{"compound": "PtPdSe2S2", "space_group": "Pc", "method": "rev-vdW-DF2", "theoretical band gap [eV]": 0.17}
{"compound": "AlCl3", "space_group": "C2/m", "system": "sheet, 2 layers", "method": "HSE06", "theoretical band gap [eV]": 6.80}
{"compound": "ordered Ge₀.₅Si₀.₅O₂", "space_group": "P4̄2₁m, No. 113", "method": "r2SCAN", "theoretical band gap [eV]": 3.63}
{"compound": "germanium diselenide", "space_group": "Fdd2, No. 43", "method": "TPSS", "theoretical band gap [eV]": 1.58, "experiment": "GeSe2 (amorphous): optical gap 2.2 eV (optical absorption)"}
{"compound": "Se4 Sn1 Ti1", "space_group": "P2/m, No. 10", "method": "LDA", "theoretical band gap [eV]": 0.00}
{"compound": "Bi2 Ca1", "system": "(001) film, about 9 Å thick", "method": "vdW-DF-cx", "theoretical band gap [eV]": 0.00}
{"compound": "CuAu-I Ga₀.₅Al₀.₅As", "method": "LDA", "theoretical band gap [eV]": 0.73}
{"compound": "NaGa4", "space_group": "I4/mmm", "system": "(100) surface, 6.3 Å film", "method": "PBEsol", "theoretical band gap [eV]": 0.00}